Simulation summary

compound	symmetry	case	functional	remark	result
amorphous Si3N4 with 4.3 NH2 and 4.3 NH per nm²	-	reaction [C5H7O2]* + Ru(EtCp)2 → EtCp* + [C5H7O2]Ru(EtCp) (Ru(EtCp)2 = bis(ethylcyclopentadienyl)ruthenium) at a full inhibitor layer of acetylacetone (enol) (bound by Hacac + NH2* → C5H7O2* + NH3; 3.4 per nm²), 1.16 nm² cell, gas at 10 Pa	transition-state theory on ωB97M-V//r²SCAN+rVV10	not checked against measurements; from a constrained structure, not a true saddle; its edge-sharing tetrahedra may be unusually reactive; one patch of a glass that a learned potential made; the final products' energy is unknown; the slab has a lower form; with estimated vibrations	log10 of the net rate per site in s⁻¹, ignoring competing reactions (150 °C) -88.0; log10 of the net rate per site in s⁻¹, ignoring competing reactions (250 °C) -71.5; log10 of the net rate per site in s⁻¹, ignoring competing reactions (350 °C) -60.2
AlF2(a) → AlF(a) + F(a) on the Mo(321) facet	-	-	r²SCAN+rVV10//rev-vdW-DF2	the same calculation in rev-vdW-DF2 missed its lab check	activation barrier from the adsorbed reactant 0.09 eV
amorphous GaZnO_x (Ga/Zn = 1/5)	-	Zn atom (bonded to 4 O at 1.90 to 2.06 Å) (the lower in coupling of 2 such), quenched, defect-free, sample ID 1	r²SCAN with semicore states	such values missed their lab check; a learned potential made the glass	quadrupole coupling C_Q of ⁶⁷Zn -26.5 MHz
bare Cu(111)	-	ordered monolayer of the sulfonic acid C4H10O3S (R-SO3H → RSO3* + ½ H2, R = butyl), 5.21 molecules per nm², 2 per cell	rev-vdW-DF2	this kind of calculation missed its lab check; such changes were mostly too negative	change in work function on coating -0.53 eV
alpha-Al2O3	#167	palladium atom occupying an aluminum lattice site (Pd_Al), q = -3	r²SCAN	-	Bader charge of O (mean over 3 atoms 2.1 Å from the defect's centre) -1.61 e; Bader charge of O (mean over 6 atoms 2.8 Å from the defect's centre) -1.67 e; Bader charge of Al (one atom 2.8 Å from the defect's centre) 2.50 e; Bader charge of Al (mean over 3 atoms 2.9 Å from the defect's centre) 2.51 e; Bader charge of Al (mean over 2 atoms 3.0 Å from the defect's centre) 2.51 e; Bader charge of Al (one atom 3.3 Å from the defect's centre) 2.52 e
the gas-phase dissociative ionization e⁻ + Me2NNH2 → (CH3)2NNH⁺ + H + 2 e⁻	-	parent molecule: 1,1-dimethylhydrazine	ωB97M-V//ωB97X-D3(BJ)	-	thermochemical threshold energy at 0 K 9.89 eV
unsupported 5-cation-layer (111) slab cleaved from ferroelectric o-HfO2 (Pca21)	-	polar axis ∥ c, biaxial strain ε = +1.5%, uncapped	r²SCAN+rVV10	not checked against measurements	effective coordination number in cation layer 1 (counted from the polarization's positive face) 5.5; effective coordination number in cation layer 2 (counted from the polarization's positive face) 6.6; effective coordination number in cation layer 3 (counted from the polarization's positive face) 6.6; effective coordination number in cation layer 4 (counted from the polarization's positive face) 6.6; effective coordination number in cation layer 5 (counted from the polarization's positive face) 5.6
clean Ge(001)-2×1, strained by −1.5% in its plane	-	reaction AsH3(g) → AsH2* + H* (dissociative adsorption) at the two atoms of one dimer (bare Ge and bare Ge), 2.48 nm² cell	RPBE//r²SCAN+rVV10	r2SCAN+rVV10 missed its lab check on barriers	activation barrier (from the adsorbed state) 0.75 eV; transition-state energy (relative to the separated reactants) 0.56 eV; reverse barrier 1.53 eV